We ran r2SCAN+rVV10 shifted to the HSE06 gap on ordered Rb0.5K0.5TlBr2 (space group P2/m) and found that its static index of refraction (electronic only) is 1.87, its high-frequency relative permittivity is 3.50, its refractive index at 589 nm is 1.93, its static electronic birefringence is 0.001, its double refraction for 589 nm light is 0.001 and its Abbe number is 22. When Cs3Ca2CdBr9 (space group P-3m1) is calculated with r2SCAN+rVV10 shifted to the HSE06 gap, the static index of refraction (electronic only) is 1.78, the high-frequency relative permittivity is 3.16, the refractive index at 589 nm is 1.81, the static electronic birefringence is 0.000, the double refraction for 589 nm light is 0.000 and the Abbe number is 32.